Computed values

Mn₃Ga₄ [Immm] by PBEsol => E_form 0.01 eV atom⁻¹